Computed values

compound; case; method; ground-state Bader charge of Cd [e]; defect-induced change in the Bader charge on cadmium [e]
cubic cadmium(II) telluride; tellurium divacancy, charge +2, atom: Cd with 1 Cd at 2.76 Å and 2 Te at 3.01 Å, part of the defect; r2SCAN; 0.25; -0.35